Task: estimate the PBEsol result for the Pb_V defect in Si2V in P3212 (1-in-9 replacement).
Answer: density of states within about 0.4 eV of the Fermi level 0.444 states/eV per atom

Task: estimate the PBEsol result for GeMn2 in P63/mmc.
Answer: lattice constant a 4.110 Å and lattice constant c 4.976 Å

Task: estimate the r2SCAN+rVV10 result for the neutral V_Se defect (site 2 of 7) in ordered W0.75Mo0.25S0.25Se1.75 in Pm (24-atom cell, chemical potentials of the pure elements).
Answer: formation energy 3.3 eV

Task: estimate the HSE06 result for AgFH5Sb in I4mm (remark: doubtful: it includes the strain energy of another functional's geometry).
Answer: energy of mixing from AgSbF6 and AgSbH6 in the Fm-3m structure -16.60 meV/atom